Simulation summary

GGA-PBEsol run on Y5PdIn4 (P4/mmm), (110) facet, slab thickness = 9.9 Å finished: density of states within about 0.2 eV of the Fermi energy = 0.768 states/eV per atom